Computed values

monoclinic Cs3F6Nb2O6Sb (P2/c)
functional: r²SCAN, of the electrons alone, at long wavelengths
birefringence: 0.304
refractive index: 1.838

monoclinic FO2V (Cc)
functional: r²SCAN, of the electrons alone, at long wavelengths
birefringence: 0.488
refractive index: 2.035

Bi2S3 (Pnma)
functional: HSE06+D3, of the electrons alone, at long wavelengths
birefringence: 0.425
refractive index: 3.490

monoclinic Al2O5Ti (C2/c)
functional: r²SCAN, of the electrons alone, at long wavelengths
birefringence: 0.138
refractive index: 2.074
measured: Al2O5Ti (Cmcm): refractive index 2.06 (at 589 nm, greatest principal value)

orthorhombic CsS4SiSm (P2_12_12_1)
functional: HSEsol, of the electrons alone, at long wavelengths
birefringence: 0.201
refractive index: 2.063

MgAl2GeAs4 (I-4)
functional: r²SCANh, of the electrons alone, at long wavelengths
birefringence: 0.018
refractive index: 2.982

pyrite-type O2Si
functional: r²SCAN0, of the electrons alone, at long wavelengths
birefringence: 0.000
refractive index: 1.874
measured: O2Si (amorphous, fused quartz): refractive index 1.47 (approximate); O2Si (quartz, P3121): size of the birefringence 0.009 (amethyst quartz)

monoclinic Ba2Hf5O18Ra4Ti (C2/m)
functional: r²SCAN, of the electrons alone, at long wavelengths
birefringence: 0.002
refractive index: 2.148

trigonal Al2Mg3N4 (P-3m1)
functional: HSE06, of the electrons alone, at long wavelengths
birefringence: 0.054
refractive index: 2.141

KN3H (P1)
functional: HSE06, of the electrons alone, at long wavelengths
birefringence: 0.294
refractive index: 1.454

orthorhombic Li2NaO4P (Pmn2_1)
functional: r²SCAN, of the electrons alone, at long wavelengths
birefringence: 0.008
refractive index: 1.544
measured: Li2NaO4P (nalipoite, Pnma): refractive index 1.541 (single crystal, at 589 nm, greatest principal value)

KBaTiNbO6 (R3m)
functional: r²SCAN, of the electrons alone, at long wavelengths
birefringence: 0.103
refractive index: 2.260

orthorhombic STe2Zn3 (Cmc2_1)
functional: r²SCANh, of the electrons alone, at long wavelengths
birefringence: 0.036
refractive index: 2.582

monoclinic CdF5Lu (C2/c)
functional: PBE0, of the electrons alone, at long wavelengths
birefringence: 0.028
refractive index: 1.445

rhombohedral AsBO3 (R3c)
functional: r²SCAN, of the electrons alone, at long wavelengths
birefringence: 0.220
refractive index: 1.729

monoclinic P3PaSr2 (C2/c)
functional: r²SCAN, of the electrons alone, at long wavelengths
birefringence: 0.337
refractive index: 3.241

tetragonal O4ScTa (I-4m2)
functional: r²SCAN, of the electrons alone, at long wavelengths
birefringence: 0.061
refractive index: 2.088

GaMo4Se4S4 (F-43m)
functional: HSE06, on the structure from r²SCAN, of the electrons alone, at long wavelengths
birefringence: 0.000
refractive index: 3.144

orthorhombic CaInNaPbSe4 (Imma)
functional: r²SCAN, of the electrons alone, at long wavelengths
birefringence: 0.305
refractive index: 3.352

tetragonal Al2BiTe4 (P4/nnc)
functional: r²SCAN, of the electrons alone, at long wavelengths
birefringence: 0.272
refractive index: 2.954

orthorhombic BaF2O3W (Pmn2_1)
functional: HSE06, of the electrons alone, at long wavelengths
birefringence: 0.191
refractive index: 1.681

triclinic BBaFO4Ti (P1)
functional: r²SCAN, of the electrons alone, at long wavelengths
birefringence: 0.109
refractive index: 1.839

thortveitite (O7Sc2Si2)
functional: r²SCAN, of the electrons alone, at long wavelengths
birefringence: 0.077
refractive index: 1.826
measured: refractive index 1.809 (thortveitite, single crystal, at 589 nm, greatest principal value)

trigonal Al4N8Si3 (P3m1)
functional: r²SCAN, of the electrons alone, at long wavelengths
birefringence: 0.013
refractive index: 2.062